compound; symmetry; case; theory; remark; result
fcc metallic silver; -; substitutional molybdenum dopant (Mo_{Ag}); DFT-PBEsol; this method missed its lab check; isotropic elastic dipole (positive for lattice expansion) 0.2 eV
diamond cubic Si; Fd-3m; interstitial Co, in its lowest form at each charge; DFT-r2SCAN; -; triply degenerate eigenvalue of the elastic dipole tensor (q = +1, E_F = E_v, > 0 for dilatation of the crystal) 1.7 eV
B2 ruthenium monoaluminide; -; substitutional niobium on the aluminum site (Nb_{Al}); DFT-PBEsol; not checked against measurements; isotropic elastic dipole (positive for lattice expansion) 6.6 eV
zinc-blende indium monophosphide; F-43m, #216; substitutional silicon on the phosphorus site (Si_{P}), lowest formation energy configuration for each q; DD-r2SCAN; -; triply degenerate eigenvalue of the elastic dipole tensor (q = -1, E_F = E_v, > 0 for dilatation of the crystal) 2.0 eV